DFT results

With HSEsol, we obtain for the $\mathrm{Na_{Ga}}$ defect in β-Ga$_2$O$_3$ (C2/m, #12) (global-minimum configuration found for each charge state) (remark: the supercell may bias an open shell's anisotropy; not checked against measurements) a change in formation energy per unit tensile biaxial strain in the (001) plane for charge state -1 with the Fermi level at the valence band maximum of -151 meV/% and a formation energy strain slope, uniaxial tension ∥ [100], q = -1, E$_F$ − E$_{VBM}$ = 0 of -33 meV/%. Calculations on Si substituting for Sc at the coincidence interface of Al3Sc(111) with two sheets of graphene (one solute atom per 0.87 nm², matched at 3:16 surface cells, rotated by 30°, graphene strained by 1.8% and 1.8%) with rev-vdW-DF2 (remark: not checked against measurements; an idealized interface, with no sites tried inside the graphene; the solute relaxes over 1 Å off that site) yield a ΔE$_{seg}$ for the lowest-energy segregation site, bulk Al$_3$Sc substitutional reference (negative = attractive) of -0.98 eV. With DD-PBE0 on HSE06 geometries, we obtain for the $\mathrm{V_{N}}$–$\mathrm{P_{Si}}$ complex in β-Si$_3$N$_4$ (charge -3, spin 1/2, on the N site with 3 Si at a mean 1.74 Å, about Cs symmetry, nucleus: N with 2 Si at 1.62 to 1.63 Å, 2.51 Å from the atom with the most spin, mean of 2 alike) (remark: its atoms moved far from the named sites) an isotropic hyperfine parameter A$_{iso}$ of ¹⁴N of 9.01 MHz, a ¹⁴N anisotropic hyperfine constant b (A∥ = a + 2b) of 1.87 MHz, an e²Qq/h (¹⁴N) of 1.02 MHz and an integrated spin magnetization in the atom's Voronoi volume of 0.037 electrons. Calculations on a surface O atom (bonded to Si, and to Ta of the adsorbate; 0.1 Å above the adsorbate-free surface's top heavy atom) beside the adsorbed product of the step O-H* + Ta(NMe2)5 → O-Ta(NMe2)4* + HNMe2 on silanol-terminated SiO$_2$ (α-cristobalite, (101) face) with 4.9 single ≡Si–OH sites per nm² (surface coverage 0.61 nm⁻²) with r²SCAN ΔSCF on r²SCAN+rVV10 geometries (remark: its lab check passed, but had no case like this; the product may have lower forms) yield an O 1s binding energy (referenced to the vacuum level of the adsorbate-free surface, calibrated to one measured line) of 536.01 eV, a ΔBE(O 1s) vs. the substrate peak of -1.96 eV, an O 1s XPS shift due to initial-state effects, measured from the substrate's own peak of -1.12 eV and a final-state (screening) contribution to the O 1s binding energy shift from the substrate line of -0.84 eV.